Computed values

a-InGaO (In:Ga = 1:2), Ga atom (bonded to 5 O; 2.82 Å from the defect) at interstitial H (charge -1; as H on metal; nearest metals Ga at 1.5 Å, In at 2.7 Å, Ga at 2.8 Å, Ga at 3.5 Å and Ga at 3.6 Å) by DFT-r2SCAN (remark: such values missed their lab check; a learned potential made the glass; usually not the lowest form at this charge; includes a lasting rearrangement of the glass) → nuclear quadrupole coupling constant C_Q of ⁷¹Ga 16.4 MHz, EFG asymmetry parameter η 0.62
amorphous Ga2O3, Ga atom (bonded to 4 O; to 5 O without the defect; 2.10 Å from the defect) at an O vacancy (charge 0; the missing O was bonded to 3 Ga; nearest metals Ga at 2.1 Å, Ga at 2.1 Å, Ga at 2.3 Å, Ga at 3.0 Å and Ga at 3.2 Å) by LAK on r2SCAN geometries (remark: such values missed their lab check; a learned potential made the glass) → nuclear quadrupole coupling constant C_Q of ⁷¹Ga 16.7 MHz
amorphous Ga-Zn oxide (Ga:Zn = 5:1), Ga atom (bonded to 5 O at 1.86 to 2.06 Å), defect-free, quenched sample 7 by r2SCAN with semicore states (remark: such values missed their lab check; a learned potential made the glass) → nuclear quadrupole coupling constant C_Q of ⁷¹Ga -10.6 MHz
a-GaZnO (Ga:Zn = 2:1), Ga atom (bonded to 4 O; 3.31 Å from the defect) at an O vacancy (charge 0; the missing O was bonded to 2 Ga and 1 Zn; nearest metals Ga at 1.5 Å, Ga at 1.6 Å, Zn at 3.3 Å, Ga at 3.3 Å and Ga at 3.5 Å) by DFT-r2SCAN (remark: such values missed their lab check; a learned potential made the glass) → nuclear quadrupole coupling constant C_Q of ⁷¹Ga -13.1 MHz, EFG asymmetry parameter η 0.56